Calculated properties

Within GGA-PBEsol, Ba4Mg4Si3Ge (Pm) is found to have a volume per atom of 27.0 Å³/atom. orthorhombic Sc₆Ag₅Sn (Immm) was studied in r2SCAN+D3(BJ), where its volume per atom equals 20.0 Å³/atom. Within CHGNet 0.3.0 (machine-learned potential), cubic Cs₂KNiF₆ (Fm3̄m) is found to have a volume per atom of 18.8 Å³/atom. Within GAM, TiRh2Co (C2/m) (remark: doubtful) is found to have a volume per atom of 13.8 Å³/atom. monoclinic Tl₂Cu₂HfSe₄ (C2/m) was studied in GGA-PBEsol, where its volume per atom equals 22.4 Å³/atom. Within PET-OMat-S (machine-learned potential), WRu12 (Im-3) is found to have a volume per atom of 14.5 Å³/atom. tetragonal Sr₄Ir₄Ga₂SiGe (I4mm) was studied in GGA-PBEsol, where its volume per atom equals 22.6 Å³/atom. monoclinic Sc₄Hf₃TiIr₆ (Cm) was studied in PET-MAD-S 1.6 (machine-learned potential), where its volume per atom equals 18.6 Å³/atom. Within SevenNet-l3i5 (machine-learned potential), tetragonal Ta₅W₄Zn (P4/mmm) is found to have a volume per atom of 16.9 Å³/atom. monoclinic Hf₄Ta₃MoGe₄ (Pm) was studied in GGA-PBEsol, where its volume per atom equals 17.5 Å³/atom. Within r²SCAN, Ba8Pd4Te3S (C2/m) is found to have a volume per atom of 38.4 Å³/atom. Within PET-MAD-S 1.6 (machine-learned potential), triclinic LaY₅AsP₅ (P1) is found to have a volume per atom of 24.0 Å³/atom.